one Y atom on a free-standing pristine SnS₂ monolayer with the octahedral 1T structure (where it lands, in a periodic sheet of 48 atoms) was studied in HSE06+rVV10 on r2SCAN+rVV10 geometries (remark: the spin state depends on the k-mesh), where its HOMO energy relative to the vacuum level on the atom's side equals -4.58 eV and its LUMO energy relative to the vacuum level on the atom's side equals -4.31 eV.

Within r2SCAN+rVV10, isolated rhodium atom on a free-standing hexagonal BN monolayer with a single boron vacancy (where it lands, in a periodic sheet of 71 atoms) is found to have a HOMO energy relative to the vacuum level on the atom's side of -5.11 eV and a LUMO energy relative to the vacuum level on the atom's side of -2.88 eV.

Within HSE06+rVV10 on r2SCAN+rVV10 geometries, one Pb atom on a free-standing trigonal-prismatic (1H) WS₂ monolayer with two adjacent S top-bottom pairs missing (where it lands, in a periodic sheet of 77 atoms) is found to have a HOMO energy relative to the vacuum level on the atom's side of -5.70 eV and a LUMO energy relative to the vacuum level on the atom's side of -4.64 eV.

one Li atom on free-standing monolayer 1T-HfS2 with one S vacancy in the upper face (where it lands from above, in a periodic sheet of 47 atoms) was studied in HSE06+rVV10 on r2SCAN+rVV10 geometries (remark: the spin state depends on the k-mesh), where its HOMO energy relative to the vacuum level on the atom's side equals -4.79 eV and its LUMO energy relative to the vacuum level on the atom's side equals -4.53 eV.

Within HSE06+rVV10 on r2SCAN+rVV10 geometries, one Hf atom on a free-standing trigonal-prismatic (1H) WS₂ monolayer with two adjacent S top-bottom pairs missing (where it lands, in a periodic sheet of 77 atoms) is found to have a HOMO energy relative to the vacuum level on the atom's side of -5.54 eV and a LUMO energy relative to the vacuum level on the atom's side of -4.15 eV.

Within r2SCAN+rVV10, single Cu atom on freestanding pristine monolayer MoSe₂ in the 1H phase (where it lands, in a periodic sheet of 81 atoms) is found to have a HOMO energy relative to the vacuum level on the atom's side of -4.27 eV and a LUMO energy relative to the vacuum level on the atom's side of -3.96 eV.

one Fe atom on free-standing monolayer 1H-WS2 with one S vacancy in the upper face (where it lands from above, in a periodic sheet of 80 atoms) was studied in r2SCAN+rVV10, where its HOMO energy relative to the vacuum level on the atom's side equals -4.78 eV and its LUMO energy relative to the vacuum level on the atom's side equals -4.16 eV.

Within HSE06+rVV10 on r2SCAN+rVV10 geometries, one Pd atom on suspended single-layer 1H-WSe₂ with two vertically aligned Se vacancies, one per face (where it lands, in a periodic sheet of 79 atoms) is found to have a HOMO energy relative to the vacuum level on the atom's side of -5.48 eV and a LUMO energy relative to the vacuum level on the atom's side of -3.74 eV.

one Nb atom on free-standing monolayer h-BN with a single B vacancy whose 3 rim atoms are replaced by O (where it lands, in a periodic sheet of 71 atoms) was studied in r2SCAN+rVV10, where its HOMO energy relative to the vacuum level on the atom's side equals -3.05 eV and its LUMO energy relative to the vacuum level on the atom's side equals -1.96 eV.

Within HSE06+rVV10 on r2SCAN+rVV10 geometries, one Pt atom on free-standing pristine monolayer 1T-PtS2 (where it lands, in a periodic sheet of 48 atoms) is found to have a HOMO energy relative to the vacuum level on the atom's side of -6.39 eV and a LUMO energy relative to the vacuum level on the atom's side of -4.66 eV.

Within HSE06+rVV10 on r2SCAN+rVV10 geometries, one W atom on unsupported monolayer 1H-MoS₂ with a 21.8° tilt boundary of pentagon-heptagon pairs, S-S bonded (where it lands, in a periodic sheet of 120 atoms) (remark: the cell has a second, opposite boundary; the spin state depends on the k-mesh) is found to have a HOMO energy relative to the vacuum level on the atom's side of -5.81 eV and a LUMO energy relative to the vacuum level on the atom's side of -5.39 eV.

one Pt atom on suspended single-layer 1H-MoTe₂ with two vertically aligned Te vacancies, one per face (where it lands, in a periodic sheet of 61 atoms) was studied in HSE06+rVV10 on r2SCAN+rVV10 geometries, where its HOMO energy relative to the vacuum level on the atom's side equals -5.26 eV and its LUMO energy relative to the vacuum level on the atom's side equals -3.81 eV.

Within HSE06+rVV10 on r2SCAN+rVV10 geometries, Mn/1T-PtSe₂ monolayer with one upper-face Se monovacancy (one Mn atom, no substrate) (where it lands from above, in a periodic sheet of 47 atoms) is found to have a HOMO energy relative to the vacuum level on the atom's side of -5.79 eV and a LUMO energy relative to the vacuum level on the atom's side of -4.33 eV.

Within r2SCAN+rVV10, 1H-MoS₂ monolayer, free-standing, with two side-by-side S vacancies in the upper S plane and one Zr atom (where it lands from above, in a periodic sheet of 79 atoms) is found to have a HOMO energy relative to the vacuum level on the atom's side of -5.53 eV and a LUMO energy relative to the vacuum level on the atom's side of -4.58 eV.

Within HSE06+rVV10 on r2SCAN+rVV10 geometries, one Na atom on free-standing monolayer 1H-MoTe2 with two Te vacancies, one in each face and as close as they can be (where it lands, in a periodic sheet of 61 atoms) is found to have a HOMO energy relative to the vacuum level on the atom's side of -4.72 eV and a LUMO energy relative to the vacuum level on the atom's side of -3.61 eV.

Within r2SCAN+rVV10, Sc adatom on free-standing 1H-MoSe₂ monolayer with a MoSe_6 vacancy, one Mo removed with all six nearest Se (where it lands, in a periodic sheet of 74 atoms) is found to have a HOMO energy relative to the vacuum level on the atom's side of -5.23 eV and a LUMO energy relative to the vacuum level on the atom's side of -4.89 eV.

one Ta atom on a free-standing trigonal-prismatic (1H) WSe₂ monolayer with two adjacent Se top-bottom pairs missing (where it lands, in a periodic sheet of 77 atoms) was studied in HSE06+rVV10 on r2SCAN+rVV10 geometries, where its HOMO energy relative to the vacuum level on the atom's side equals -5.00 eV and its LUMO energy relative to the vacuum level on the atom's side equals -4.12 eV.

Within r2SCAN+rVV10, single Bi adatom on a free-standing pristine InSe monolayer (where it lands, in a periodic sheet of 64 atoms) is found to have a HOMO energy relative to the vacuum level on the atom's side of -5.28 eV and a LUMO energy relative to the vacuum level on the atom's side of -4.16 eV.

Within HSE06+rVV10 on r2SCAN+rVV10 geometries, one Sb adatom on free-standing monolayer h-BN with a four-atom hole (one N and its three neighbours) whose 6 rim atoms each carry one H (where it lands, in a periodic sheet of 74 atoms) is found to have a HOMO energy relative to the vacuum level on the atom's side of -6.22 eV and a LUMO energy relative to the vacuum level on the atom's side of -3.37 eV.

Within r2SCAN+rVV10, one Cd atom on free-standing monolayer 1H-WSe2 with one Se vacancy in the upper face (where it lands from above, in a periodic sheet of 80 atoms) is found to have a HOMO energy relative to the vacuum level on the atom's side of -4.68 eV and a LUMO energy relative to the vacuum level on the atom's side of -4.02 eV.

Within HSE06+rVV10 on r2SCAN+rVV10 geometries, single strontium adatom on a suspended hexagonal SiO₂ bilayer without defects (where it lands, in a periodic sheet of 84 atoms) is found to have a HOMO energy relative to the vacuum level on the atom's side of -3.02 eV and a LUMO energy relative to the vacuum level on the atom's side of -2.21 eV.

single Hf atom on S-deficient freestanding monolayer 1T-ZrS₂, with a closest pair of S atoms removed from the top and bottom surfaces (where it lands, in a periodic sheet of 46 atoms) was studied in r2SCAN+rVV10, where its HOMO energy relative to the vacuum level on the atom's side equals -5.27 eV and its LUMO energy relative to the vacuum level on the atom's side equals -5.07 eV.

Within r2SCAN+rVV10, one Co atom on a freestanding ML h-BN membrane with a double-vacancy (DV) defect (where it lands, in a periodic sheet of 70 atoms) is found to have a HOMO energy relative to the vacuum level on the atom's side of -5.39 eV and a LUMO energy relative to the vacuum level on the atom's side of -3.83 eV.

Within r2SCAN+rVV10, one Ru atom on free-standing pristine monolayer 1H-MoSe2 (where it lands, in a periodic sheet of 81 atoms) is found to have a HOMO energy relative to the vacuum level on the atom's side of -4.99 eV and a LUMO energy relative to the vacuum level on the atom's side of -4.18 eV.